Simulation summary

## bare Ru(0001), HfCl4 adsorbed on a full inhibitor layer of acetone (bound by acetone → C3H5O* + ½ H2; 4.4 per nm²), less one molecule per cell,, 1.57 nm² cell
optB88-vdW//r²SCAN+rVV10 results
remark: not checked against measurements
molecular adsorption energy (negative if bound): -1.42 eV

## amorphous HfO2 film surface with an areal OH density of 6.7/nm², reaction C6H9* + H2O → BuCCH + OH* at a full inhibitor layer of 1-hexyne (bound by BuCCH + OH* → C6H9* + H2O; 5.0 per nm²), 1.19 nm² surface unit cell
HSE06-D3(BJ)//r²SCAN+rVV10 results
remark: r2SCAN+rVV10 missed its lab check on layers' densities and losses; one patch of a glass that a learned potential made; other bonds change too; the reference surface relaxed to a lower form
activation barrier (from the adsorbed state): 0.84 eV
transition-state energy (relative to the separated reactants): 0.02 eV
reaction energy (from the separated reactants to the adsorbed products): -0.94 eV
reaction energy (from the separated reactants to the separated products): -0.55 eV
desorption energy of the gaseous product: 0.38 eV

## amorphous SiO2 film surface with an areal OH density of 4.1/nm², HfCl4 adsorbed on a full inhibitor layer of (dimethylamino)dimethyl(octyl)silane (bound by SiMe2(nOct)(NMe2) + H* → SiC10H23* + C2H7N; 2.8 per nm²), 1.45 nm² surface unit cell
r²SCAN+rVV10 results
remark: one patch of a glass that a learned potential made; the slab has a lower form
shortest distance from the molecule's Hf to an inhibitor's H: 3.43 Å
height of the precursor's Hf above the undisturbed layer's top heavy atom: -2.6 Å
net Bader charge of the adsorbed molecule: 0.01 e

## pristine W(110), reaction C5H7N2* + H2O → IMe + OH* at a full inhibitor layer of 1,3-dimethylimidazol-2-ylidene (bound by IMe → C5H7N2* + ½ H2; 3.4 per nm²), supercell area 1.48 nm², p_gas = 10 Pa
transition-state theory on optB88-vdW//r²SCAN+rVV10 results
remark: r2SCAN+rVV10 missed its lab check on layers' densities and losses; other bonds change too
Arrhenius activation energy of the reaction from the adsorbed state (250 °C): 0.44 eV
log10 of the rate constant of the reaction from the adsorbed state in s⁻¹ (250 °C): 7.0
log10 of the reverse rate constant in s⁻¹ (250 °C): 5.2
Arrhenius activation energy of desorption of the gaseous product (250 °C): 1.54 eV
log10 of the rate constant of desorption of the gaseous product in s⁻¹ (250 °C): 4.7
log10 of the reaction probability per collision (250 °C): -5.9

## clean TiN(100) surface, Mo(CO)6 adsorbed on a full inhibitor layer of 2,2,6,6-tetramethyl-3,5-heptanedione (enol) (bound by Hthd → C11H19O2* + ½ H2; 1.7 per nm²), less one molecule per cell,, 1.78 nm² surface unit cell
r²SCAN+rVV10 results
remark: not checked against measurements; its electronic state is in doubt
molecular adsorption energy (negative if bound): -1.67 eV

## amorphous Si3N4 with 4.3 NH2 and 4.3 NH per nm², reaction N-[C6H12BO2]* + Hf(NMe2)4 → N-Hf(NMe2)3* + [C6H12BO2]NMe2 (Hf(NMe2)4 = tetrakis(dimethylamido)hafnium) at a full inhibitor layer of pinacolborane (bound by HBpin + H* → BC6H12O2* + H2; 1.7 per nm²), less one molecule per cell,, 1.16 nm² cell
optB88-vdW//r²SCAN+rVV10 results
remark: not checked against measurements; crowded by its periodic images; its edge-sharing tetrahedra may be unusually reactive; one patch of a glass that a learned potential made; the slab has a lower form
activation barrier (from the adsorbed state): 2.37 eV

## pristine Cu(111), reaction C4H3S* + H2 → thiophene + H* at a full inhibitor layer of thiophene (bound by thiophene → C4H3S* + ½ H2; 4.7 per nm²), 1.48 nm² surface unit cell
r²SCAN+rVV10 results
Bader charge of the reacting C atom at the transition state: -0.47 e
Bader charge of the reacting S atom at the transition state: 0.24 e

## amorphous Al2O3 with 7.2 OH per nm², reaction O-H* + MoCl5 → O-MoCl4* + HCl at a full inhibitor layer of benzoic acid (bound by PhCOOH + OH* → C7H5O2* + H2O; 4.5 per nm²), less one molecule per cell,, 1.11 nm² cell, gas at 10 Pa
transition-state theory on rev-vdW-DF2//r²SCAN+rVV10 results
remark: not checked against measurements; an unconfirmed saddle; one patch of a glass that a learned potential made; other bonds change too; the slab has a lower form; with estimated vibrations
log10 of the net rate per site in s⁻¹, ignoring competing reactions (250 °C): -2.4
log10 of the net rate per site in s⁻¹, ignoring competing reactions (400 °C): -2.2
log10 of the net rate per site in s⁻¹, ignoring competing reactions (550 °C): -2.0